Formula	Symmetry	Method	Theoretical Eg^dir [eV]
rhombohedral Sc4GaAl3N8	R3m, rhombohedral	r²SCAN+D3(BJ)	1.463